Simulation summary

1. K2NiF4-type dicalcium germanate: PET-MAD corrected by r2SCAN, by classical dynamics Arrhenius barrier E_act for O diffusion at a vacancy fraction of 2% on O sites, by MD with a DFT-corrected force field 0.63 eV, log₁₀ of the oxygen self-diffusion coefficient (or its upper limit) from molecular dynamics with a DFT-corrected interatomic potential at 1200 K with 2% of O sites vacant -6.99 cm²/s, log O-ion conductivity (or upper bound) at 1200 K with 2% O vacancies -1.26 log₁₀ of S/cm
2. Y3Bi5O12 (I-43m), element: O, temperature: 1200, vacancies: 2: PET-MAD corrected by r2SCAN, by classical dynamics (remark: from a line fitted to a curved Arrhenius plot) Arrhenius barrier E_act for O diffusion at a vacancy fraction of 2% on O sites, by MD with a DFT-corrected force field 1.58 eV
3. orthorhombic Zn2La2O5 (No. 62), element: O, temperature: 1200, vacancies: 2: PET-MAD corrected by r2SCAN+U, by classical dynamics (remark: from a line fitted to a curved Arrhenius plot) Arrhenius barrier E_act for O diffusion at a vacancy fraction of 2% on O sites, by MD with a DFT-corrected force field 1.35 eV
4. triclinic CuTiO3 (copper(II) titanate) (No. 2): PET-OMat corrected by r2SCAN+U, by classical dynamics Arrhenius barrier E_act for O diffusion at a vacancy fraction of 2% on O sites, by MD with a DFT-corrected force field 0.86 eV, log₁₀ of the oxygen self-diffusion coefficient (or its upper limit) from molecular dynamics with a DFT-corrected interatomic potential at 1200 K with 2% of O sites vacant -7.95 cm²/s, log O-ion conductivity (or upper bound) at 1200 K with 2% O vacancies -2.32 log₁₀ of S/cm
5. triclinic Bi3YO6 (No. 2): PET-MAD corrected by r2SCAN+U, by classical dynamics Arrhenius barrier E_act for O diffusion at a vacancy fraction of 2% on O sites, by MD with a DFT-corrected force field 0.53 eV, log₁₀ of the oxygen self-diffusion coefficient (or its upper limit) from molecular dynamics with a DFT-corrected interatomic potential at 1200 K with 2% of O sites vacant -5.34 cm²/s, log O-ion conductivity (or upper bound) at 1200 K with 2% O vacancies 0.11 log₁₀ of S/cm